First-principles data

PtCrO₂ [R-3m, no. 166] by GGA-PBEsol (remark: not the ground state) -> net magnetic moment μ 0.73 Bohr magnetons per atom
Nb2TiO6 [P-3m1] by GGA-PBEsol (remark: doubtful) -> net magnetic moment μ 0.03 Bohr magnetons per atom
Fe₂Pt₂Ni [I4mm, no. 107] by GGA-PBEsol -> net magnetic moment μ 1.35 Bohr magnetons per atom
FeNiB [Amm2, no. 38], +1.5% uniaxial strain along [001] by GGA-PBE -> net magnetic moment μ 0.67 Bohr magnetons per atom
KLaRu₂O₆ [I-42m, no. 121] by LDA -> net magnetic moment μ 0.26 Bohr magnetons per atom
Sr2NiMoO6 [Fm-3m], +1% biaxial strain in the (001) plane by GGA-PBEsol -> net magnetic moment μ 0.20 Bohr magnetons per atom
NaVO2F2 [P21/m] by r²SCAN -> net magnetic moment μ 0.00 Bohr magnetons per atom
NaGdGa6 [P4/mmm], -4.5% biaxial strain in the (110) plane, other dimensions held by PW91 -> net magnetic moment μ 0.87 Bohr magnetons per atom